DFT results

TM run on Li2PbS2Se (space group Cmc21) (remark: doubtful) finished: electron effective mass = 0.76 m_e
r2SCAN meta-GGA run on Fe4PtNi, (110) film, about 8 Å thick (on the ordered crystal's own axes), with Ru for the outermost Fe finished: calculated band gap = 0.00 eV
HSE06 hybrid DFT run on Cu2S2SeSn(110) surface (space group Cmc21, orthorhombic), 5.8 Å thin film finished: calculated smallest direct gap = 1.641 eV
r2SCAN+D3(BJ) run on Hf5RhSb2 (space group I4/mcm), (100) surface, 10.9 Å film finished: work function = 4.18 eV
SOGGA run on NaYTl2Cl6 (sodium yttrium thallium chloride) (space group R-3, rhombohedral), (11-20)-oriented surface, 7.5 Å thin film finished: ionization potential = 6.55 eV
HSE06 hybrid DFT run on Fe-Pt-Ni compound Fe2PtNi (space group R-3m, rhombohedral), (11-20)-oriented surface, 3.9 Å thin film (remark: doubtful: it includes the strain energy of another functional's geometry) finished: surface energy = 1.71 J/m2
r2SCAN meta-GGA run on Mg3ZnSi2O8 (space group P-3m1), Ge substituting for Si, 1 in 6 finished: lattice constant a = 5.939 Å, lattice constant c = 4.807 Å, mean distance from the doped site to its 4 nearest neighbours = 1.771 Å, change in volume per atom = 0.873 %
DFT-LDA run on Mo-Co-Pt compound Mo2Co3Pt4 (space group C2/m, monoclinic) (remark: doubtful: it includes the strain energy of another functional's geometry) finished: formation energy = -0.21 eV/atom
HSE06 hybrid DFT run on LaCr2Si2C (space group P4/mmm), Mo substituting for Cr, 1 in 8 finished: density of states within about 0.4 eV of the Fermi level = 0.288 states/eV per atom, spin polarisation near the Fermi level = 16.96 %, net spin moment of the cell = 15.52 μB, largest spin moment on one atom = 2.283 μB
DFT-LDA run on ordered Ga0.6Al0.4As0.8Sb0.2 (space group Cm, monoclinic), neutral vacancy on the gallium sublattice (site 3 of 3), 30 atoms per supercell, pure elements as reference (remark: doubtful: it includes the strain energy of another functional's geometry) finished: formation energy = 2.82 eV
HISS run on Y-Sc-Ag compound Y2ScAg (space group P4/mmm, tetragonal), (110)-oriented surface, 4.9 Å thin film finished: calculated band gap = 0.00 eV
DFT (PBEsol) run on MgZrRhIn (space group F-43m), neutral Mg-on-Zr antisite, 32-atom cell, from the pure elements (remark: doubtful) finished: formation energy = 1.50 eV
HSE06 hybrid DFT run on Mg25Sn2Te27 (magnesium tin telluride) (space group Imm2, orthorhombic), mid pair finished: shortest distance between the two Sn atoms = 6.489 Å
PBEsol+D3 run on BSe, sheet finished: ionization potential = 5.68 eV
DFT (PBEsol) run on Zr-In compound Zr5In3, (110)-cut slab, ~8 Å slab cut parallel to {101} of the tetragonal parent structure, with Sn occupying the outermost In sites finished: density of states within about 0.2 eV of the Fermi level = 1.145 states/eV per atom
evGW0@r2SCAN run on hexagonal H3LaO3(0001) surface, 5.7 Å thin film (remark: doubtful) finished: calculated smallest direct gap = 7.320 eV
SevenNet-l3i5 (machine-learned potential) run on Nb-Mo-Ru compound Nb5Mo4Ru (space group P4/mmm, tetragonal) finished: bulk modulus = 228 GPa
DFT (PBEsol) run on Pd12Se15Cl (space group Pm) finished: density of states within about 0.4 eV of the Fermi level = 0.528 states/eV per atom
DFT (PBEsol) run on Mn-Fe-Pt-Ni compound Mn4FePtNi4 (space group P4/m, tetragonal), (110)-oriented surface, 9.4 Å thin film finished: surface energy = 2.22 J/m2
r2SCAN meta-GGA run on CsK4H5 (space group C2/m) finished: volume = 24.6 Å³/atom
HSE06 hybrid DFT run on wurtzite-stannite Cu2GeHgS4, gallium incorporated on the mercury sublattice, 1 in every 4 substituted finished: calculated widest gap near the Fermi level = 1.005 eV, calculated gap between filled and empty levels = 0.000 eV [lab value: undoped Cu2GeHgS4 (high-temperature orthorhombic, Pmn21): band gap = 1.6 eV]
HSE06 hybrid DFT run on Y3AgAl3Ge2 (space group P-62m) finished: density of states within about 0.2 eV of the Fermi level = 0.353 states/eV per atom
OFR2 run on RhAsTe (space group P213), (001) surface, 12.3 Å film finished: electron affinity = 4.60 eV
DFT-LDA run on Ba4BiOP (space group I4mm, tetragonal), selenium incorporated on the bismuth sublattice, 1 in every 5 substituted (remark: doubtful: it includes the strain energy of another functional's geometry) finished: substitution energy = -1.19 eV